Rb2PtAs2 (Cmcm)
functional: r²SCAN+rVV10
field gradient Vzz (As): 14.0 ×10²¹ V/m²
field gradient's asymmetry (As): 0.16
quadrupole coupling size (As): 105 MHz
highest NQR line (As): 52.9 MHz

Na3GeS3 (P21/c)
functional: r2SCAN
field gradient Vzz (Ge): -5.05 ×10²¹ V/m²
field gradient's asymmetry (Ge): 0.28
quadrupole coupling size (Ge): 23.9 MHz
highest NQR line (Ge): 3.96 MHz